First-principles data

At the r2SCAN+rVV10 level, polar Pca2₁ ZrO2 containing Ba on 6.25% of cation sites together with compensating O-site vacancies on 3.12% of O sites (epitaxial constraint: polar phase (001), biaxial strain 0%, orientation of lowest energy for this phase, 1 SQS, Zr30Ba2O62) shows an effective number of nearest neighbors of Ba of 6.8, a mean bond distance of Ba to its bonded neighbours of 2.612 angstrom, an effective number of nearest neighbors of Zr of 6.5, a mean bond distance of Zr to its bonded neighbours of 2.140 angstrom, an effective number of nearest neighbors of O of 3.2 and a mean bond distance of O to its bonded neighbours of 2.140 angstrom.